First-principles data

## CdMgSSe (space group Cm, No. 8)
PBEsol results
minimum optical phonon frequency ω_min at the Γ point (imaginary modes negative): 36.79 cm-1